{"formula": "MgPdO2", "sg": "R-3m", "case": "cell parameters taken from MgNiO2", "xc": "PBEsol", "lowest optical phonon at the zone centre (negative if imaginary) [cm⁻¹]": 154.6}
{"formula": "CaCd2PSb", "sg": "P3m1", "case": "cell parameters taken from SrCd2PSb", "xc": "PBEsol", "mean distance to the nearest neighbour [Å]": 2.831, "mean distance from the Ca site to its 12 nearest neighbours [Å]": 3.494}
{"formula": "BaPd2P2", "sg": "I4/mmm", "case": "started as I4/mmm", "xc": "MACE-MPA-0 (machine-learned potential)", "bulk modulus [GPa]": 98}
{"formula": "La3FeAl2O9", "sg": "P4/mmm", "case": "-3% biaxial strain parallel to (001)", "xc": "LDA", "computed band gap [eV]": 0.00}